According to DD-RSH-CAM, Mo in an interstitial position in hawleyite (CdS) has a minimum Mo–S interatomic distance in charge state +4 of 2.30 Å, a minimum Mo–S interatomic distance in charge state +3 of 2.62 Å, a minimum Mo–S interatomic distance in charge state +2 of 2.60 Å and a minimum Mo–S interatomic distance in charge state +1 of 2.50 Å.